DFT results

- Na3InCl6 (space group R3): PBEsol+SOC mean electron effective mass 0.62 electron masses
- tetragonal Ge2ZrSnO6 (space group P4/mmm): r²SCAN mean electron effective mass 0.31 electron masses
- huanzalaite (MgWO4), -0.75% [100] uniaxial strain: GGA-PBEsol mean electron effective mass 2.25 electron masses
- rhombohedral ordered Hf0.75Ti0.25S2 (space group R-3m): rev-vdW-DF2 mean electron effective mass 0.55 electron masses
- hexagonal BN, -3.6% [1-100] uniaxial strain: r2SCAN+rVV10 mean electron effective mass 0.54 electron masses
- monoclinic YSc4GaN6 (space group P2/m), +4.5% [100] uniaxial strain: GGA-PBEsol (remark: doubtful: the gap is so narrow that the bands may be inverted) mean electron effective mass 0.18 electron masses
- LiCd2InSe4 (space group I-42m), +1.5% biaxial strain in the (001) plane: r²SCAN mean electron effective mass 0.17 electron masses
- rhombohedral GaS (space group R-3m): rev-vdW-DF2 mean electron effective mass 0.18 electron masses
- monoclinic Pb2Hf2ZrO8 (space group C2/m), P = 10 GPa: WC (remark: doubtful) mean electron effective mass 1.09 electron masses
- rhombohedral CsK2Au3Sb2 (space group R-3m): r2SCAN+D3(BJ) mean electron effective mass 0.22 electron masses
- trigonal RbMgBiCl6 (space group P312): AK13 (remark: doubtful) mean electron effective mass 5.53 electron masses
- MgLa2GeO6 (space group R-3): r²SCAN mean electron effective mass 1.78 electron masses
- rhombohedral GaAl3BN5 (space group R3m): DFT-LDA mean electron effective mass 0.40 electron masses
- orthorhombic ordered Mg0.25Hg0.5Zn0.25Te (space group Pmm2): GGA-PBEsol mean electron effective mass 0.04 electron masses
- tetragonal Tl2CdSiS4 (space group I-42m): WC mean electron effective mass 0.37 electron masses
- monoclinic BeAs2 (space group C2/c), biaxially strained by -1.6% in the (001) plane: HSE (remark: doubtful) mean electron effective mass 0.37 electron masses